[DFT (LDA)] BaSnTeO6 [P-6c2]: ⟨ε_∞⟩ = 3.443, n_∞ (orientational average) = 1.855, birefringence (n_e − n_o) = -0.129
[DFT-PBEsol] CsLi₂Sb [R3̄m, #166] (remark: doubtful): ⟨ε_∞⟩ = 6.741, n_∞ (orientational average) = 2.596